DFT results

With PBEsol, we obtain for the (11-20) surface of WSiC2 in P3m1 (4.6 Å film) a mean nearest-neighbour distance of 1.865 Å, a slab thickness between the outermost nuclei of 3.249 Å and a shortest interatomic distance of 1.814 Å.

With r2SCAN+D3(BJ), we obtain for an isolated sheet of WSeTe in P-3m1 (2 layers) a mean nearest-neighbour distance of 2.602 Å, a vertical height h between the lowest and highest atoms of 10.29 Å and an average interlayer spacing of 6.819 Å.

Calculations on the (100) surface of PdPt5Si3 in C2 (6.1 Å film) with PBE yield a mean nearest-neighbour distance of 2.440 Å, a slab thickness between the outermost nuclei of 4.078 Å and a shortest interatomic distance of 2.418 Å.

Calculations on the (100) surface of MnPBr in Pca21 (5.8 Å film) with PBE (remark: not the ground state) yield a mean nearest-neighbour distance of 2.330 Å, a slab thickness between the outermost nuclei of 5.375 Å and a shortest interatomic distance of 2.182 Å.

Calculations on the (110) surface of LiSi2N3 in Cmc21 (13.8 Å film) with r2SCAN yield a mean nearest-neighbour distance of 1.745 Å, a slab thickness between the outermost nuclei of 12.43 Å and a shortest interatomic distance of 1.632 Å.

With PBEsol, we obtain for the (11-20) surface of Ti3WC4 in R-3m (6.1 Å film) a mean nearest-neighbour distance of 2.027 Å, a slab thickness between the outermost nuclei of 4.649 Å and a shortest interatomic distance of 1.996 Å.

With PBE+D3(BJ), we obtain for an isolated sheet of Sn3S2Se4 in R3 (2 layers) a mean nearest-neighbour distance of 2.653 Å, a vertical height h between the lowest and highest atoms of 9.195 Å and an average interlayer spacing of 5.967 Å.

Calculations on the (0001) surface of beta-Sn3N4 (5.2 Å film) with PBE yield a mean nearest-neighbour distance of 2.029 Å, a slab thickness between the outermost nuclei of 4.697 Å and a shortest interatomic distance of 1.964 Å.

Calculations on the (001) surface of FeSb2 in Pnnm (8.3 Å film) with PBE yield a mean nearest-neighbour distance of 2.523 Å, a slab thickness between the outermost nuclei of 6.511 Å and a shortest interatomic distance of 2.469 Å.

Calculations on a (10-10) film of Ru (about 9 Å thick, with Pt for the outermost Ru) with PBE yield a mean nearest-neighbour distance of 2.642 Å, a vertical height h between the lowest and highest atoms of 7.735 Å and a nearest-neighbour distance from a substitution site to the rest of the slab of 2.643 Å.

With PBE+D3(BJ), we obtain for an isolated sheet of ordered W0.5Mo0.5Te2 in Pmn21 (2 layers) a mean nearest-neighbour distance of 2.740 Å, a vertical height h between the lowest and highest atoms of 10.99 Å and an average interlayer spacing of 6.833 Å.

With PBEsol, we obtain for the (111) surface of Cu in Fm-3m (8.3 Å film) a mean nearest-neighbour distance of 2.505 Å, a slab thickness between the outermost nuclei of 6.116 Å and a shortest interatomic distance of 2.505 Å.

With PBEsol, we obtain for the (100) surface of CoWSi in Pnma (6.0 Å film) a mean nearest-neighbour distance of 2.328 Å, a slab thickness between the outermost nuclei of 5.866 Å and a shortest interatomic distance of 2.267 Å.

Calculations on the (100) surface of Al2B3N5 in C2 (12.5 Å film) with PBEsol yield a mean nearest-neighbour distance of 1.585 Å, a slab thickness between the outermost nuclei of 11.48 Å and a shortest interatomic distance of 1.443 Å.

With PBE, we obtain for the (110) surface of AlCoRuTa in P4mm (4.4 Å film) a mean nearest-neighbour distance of 2.485 Å, a slab thickness between the outermost nuclei of 2.403 Å and a shortest interatomic distance of 2.448 Å.

With PBEsol, we obtain for the (100) surface of Mn2Sb in P4/nmm (7.7 Å film) (remark: not the ground state) a mean nearest-neighbour distance of 2.585 Å, a slab thickness between the outermost nuclei of 6.472 Å and a shortest interatomic distance of 2.554 Å.

With PBEsol, we obtain for the (110) surface of AuPtTi2 in P4/mmm (6.0 Å film) a mean nearest-neighbour distance of 2.687 Å, a slab thickness between the outermost nuclei of 4.005 Å and a shortest interatomic distance of 2.630 Å.

With PBE, we obtain for a (100) film of NbV (about 8 Å thick, with Ta for the outermost V) (remark: doubtful) a mean nearest-neighbour distance of 2.639 Å, a vertical height h between the lowest and highest atoms of 6.308 Å and a nearest-neighbour distance from a substitution site to the rest of the slab of 2.629 Å.

Calculations on the (100) surface of Cu5Ni2 in C2/m (8.2 Å film) with r2SCAN yield a mean nearest-neighbour distance of 2.446 Å, a slab thickness between the outermost nuclei of 7.509 Å and a shortest interatomic distance of 2.392 Å.

Calculations on the (100) surface of Co6Ir in C2/m (12.4 Å film) with PBEsol yield a mean nearest-neighbour distance of 2.420 Å, a slab thickness between the outermost nuclei of 11.64 Å and a shortest interatomic distance of 2.352 Å.

Calculations on the (110) surface of NaSbO2 in C2/c (9.2 Å film) with r2SCAN yield a mean nearest-neighbour distance of 2.049 Å, a slab thickness between the outermost nuclei of 7.303 Å and a shortest interatomic distance of 1.962 Å.

With PBE, we obtain for the (11-20) surface of Si2CGe in P3m1 (3.5 Å film) a mean nearest-neighbour distance of 1.994 Å, a slab thickness between the outermost nuclei of 2.890 Å and a shortest interatomic distance of 1.764 Å.

Calculations on the (11-20) surface of ordered In0.5Al0.5Sb in P3m1 (4.5 Å film) with PBEsol yield a mean nearest-neighbour distance of 2.668 Å, a slab thickness between the outermost nuclei of 3.014 Å and a shortest interatomic distance of 2.631 Å.

With PBE, we obtain for the (001) surface of B1 ScN (6.8 Å film) a mean nearest-neighbour distance of 2.204 Å, a slab thickness between the outermost nuclei of 4.426 Å and a shortest interatomic distance of 2.194 Å.